Calculated properties

We ran PBEsol ΔSCF on r2SCAN+rVV10 geometries on an O atom (in C5H2F6O2; bonded to C, and to Si of the surface; accepting an H bond from O) of reacted hexafluoroacetylacetone (enol) (inserted into a surface Ge-Si bond) on Si$_{0.5}$Ge$_{0.5}$(100) surface with OH bound to the Si atom and H to the Ge atom of each dimer, on alternating sides of the row (coverage = 0.82/nm2) (remark: not checked against measurements; one random arrangement of the alloy; other products may be lower) and found that its shift in O 1s binding energy from O bonded to C in gaseous Hhfac is -2.24 eV.

When an O atom (bonded to C and Si, and to Ru of the surface; one of 2 alike) of intact adsorbed Si(nPr)(OMe)3 on O-precovered Ru(0001) (0.25 ML, hcp sites, 2×2) (coverage = 0.57/nm2) is calculated with PBEsol ΔSCF on r2SCAN+rVV10 geometries (remark: not checked against measurements), the core-level O 1s binding-energy shift (relative to O bonded to C and Si in gaseous Si(nPr)(OMe)3, after adding the adsorbate-free surface's work function) is -0.05 eV.

When a surface O atom (bonded to 3 La, and to Si of the adsorbate; 0.5 Å above the adsorbate-free surface's top heavy atom) beside reacted Si2H6 (split into SiH3 (on O) and SiH3 (on La)) on clean hexagonal La$_{2}$O$_{3}$(0001) (coverage = 0.83/nm2) is calculated with r2SCAN ΔSCF on r2SCAN+rVV10 geometries (remark: its lab check passed, but had no case like this; the substrate's O line converged slowly; other products may be lower; a little less sure, as it converged slowly), the O 1s CLS relative to the substrate component is 2.31 eV and the ΔBE_final(O 1s) vs. substrate peak is 0.91 eV.

When an O atom (bonded to H and O) of intact adsorbed H2O2 on W(110) (clean surface) (coverage = 0.88/nm2) is calculated with RPBE ΔSCF on r2SCAN+rVV10 geometries (remark: not checked against measurements; at best metastable, as a reacted form is lower), the O 1s core-level shift relative to O bonded to H and O in gas-phase H$_{2}$O$_{2}$ (adsorbate-free surface's work function added) is -5.11 eV.

When an O atom (bonded to C; one of 4 alike) of intact adsorbed Mo(CO)6 on Cu(100) (clean surface) (coverage = 0.99/nm2) is calculated with PBEsol ΔSCF on r2SCAN+rVV10 geometries (remark: not checked against measurements; at best metastable, as a reacted form is lower), the O 1s XPS chemical shift (work function of the adsorbate-free surface added) from O bound to C in gas-phase molybdenum hexacarbonyl is -2.37 eV.

When an O atom (neighbours Ga at 1.77 Å (which has 4 O), Ga at 1.85 Å (3 O), Zn at 2.20 Å (5 O); 3.14 Å from the defect) at an O vacancy (charge 0; the missing O was bonded to 2 Ga and 2 Zn; nearest metals Ga at 1.6 Å, Ga at 1.8 Å, Zn at 2.5 Å, Zn at 2.6 Å and Zn at 2.8 Å) in amorphous Ga-Zn oxide (Ga:Zn = 2:1) is calculated with r2SCAN ΔSCF (remark: not checked against measurements; a learned potential made the glass), the core-electron binding energy shift ΔCEBE of O 1s from the O mean in the defect-free film is -1.00 eV.

We ran HSE06 ΔSCF on an O atom (bonded to 2 Si at 1.64 to 1.65 Å with an angle of 113°; 3.2 Å from the defect's centre; 5.2 Å into the amorphous SiO2 from the interface) at an O vacancy with added H (charge +1; 5.7 Å into the amorphous SiO2 from the interface) in a stack of model 2 of the amorphous SiO$_{2}$/amorphous InGaZnO$_{4}$ heterostructure (remark: atoms' shifts narrowly missed their lab check; one small model of the interface) and found that its ΔBE (O 1s, same atom, with defect minus without) is 0.79 eV.

We ran r2SCAN ΔSCF on an O atom (neighbours Ga at 1.81 Å (which has 4 O), Ga at 1.92 Å (5 O), In at 2.22 Å (5 O); 3.31 Å from the defect) at an O vacancy holding one H (charge -1; as H on metal; the missing O was bonded to 3 In and 1 Ga; nearest metals Ga at 1.5 Å, In at 2.4 Å, In at 2.4 Å, In at 2.5 Å and Ga at 3.6 Å) in In-Ga-O in the amorphous phase (In:Ga at. ratio 1:1) (remark: not checked against measurements; a learned potential made the glass; it may ionize in a larger cell; metals trap two of the electrons, and in HSE06 such forms are almost never as stable as charge +1; without the cell's charged background, about 0.2 eV higher per unit of positive charge) and found that its core-electron binding energy shift ΔCEBE of O 1s from the O mean in the defect-free film is -0.79 eV.

When an O atom (bonded to 2 Si at 1.67 to 1.71 Å with an angle of 121°; 2.6 Å from the defect's centre; 0.9 Å into the amorphous SiO2 from the Si/SiO2 interface at the channel's upper face) at an O vacancy (charge 0; 2.2 Å into the amorphous SiO2 from the SiO2/HfO2 interface nearest the channel's upper face) in a stack of HfO2/SiO2 on Si(110) is calculated with r2SCAN ΔSCF on HSE06 geometries (remark: atoms' shifts narrowly missed their lab check; one small model of the interface), the O 1s BE shift vs. the mean BE inside defect-free a-SiO$_{2}$ on the channel's top surface is -1.80 eV.

We ran PBEsol ΔSCF on r2SCAN geometries on an O atom (bonded to 1 Al at 1.77 Å and 3 Mo at 2.08 to 2.22 Å; 3.2 Å from the defect's centre; 1.3 Å outside the electrode's outer plane) at C on O's site (0.9 Å outside the electrode's outer plane) in a stack of amorphous Al$_{2}$O$_{3}$ film with Mo(110) top and bottom electrodes and 6.2 × 10¹⁴ cm⁻² of extra oxygen (remark: atoms' shifts narrowly missed their lab check; one small model of the interface; the stack has a lower, rebuilt form; includes a wider rearrangement of the stack; atoms move off their sites) and found that its ΔBE (O 1s, same atom, with defect minus without) is -0.33 eV, its O 1s core-level shift in the initial-state approximation, with respect to the same atom in the absence of the defect is -0.34 eV and its final-state term of ΔE$_{B}$(O 1s) relative to the same atom in the defect-free model is 0.01 eV.

We ran PBEsol ΔSCF on HSE06+D3(BJ) geometries on an O atom (bonded to 1 O at 1.44 Å and 3 Hf at 2.30 to 2.32 Å; 1.4 Å from the defect's centre; 3.2 Å into the amorphous HfO2 from the interface) at an O dangling bond (backed by one Hf) (charge +1; 2.5 Å into the amorphous HfO2 from the interface) in a stack of single-layer WS$_{2}$ with an amorphous HfO$_{2}$ overlayer (remark: atoms' shifts narrowly missed their lab check; one small model of the interface; atoms move off their sites) and found that its ΔBE (O 1s, same atom, with defect minus without) is 2.91 eV, its O 1s core-level shift in the initial-state approximation, with respect to the same atom in the absence of the defect is 2.81 eV and its final-state term of ΔE$_{B}$(O 1s) relative to the same atom in the defect-free model is 0.10 eV.

When an O atom (neighbours Ga at 1.80 Å (which has 4 O), Zn at 1.91 Å (4 O), Zn at 1.95 Å (5 O)) in Ga-Zn-O in the amorphous phase (Ga:Zn at. ratio 1:1) (defect-free, melt-quenched sample 6) is calculated with HSE06 ΔSCF on r2SCAN geometries (remark: not checked against measurements; a learned potential made the glass), the core-electron binding energy shift ΔCEBE of O 1s from the O mean in the defect-free film is -0.52 eV.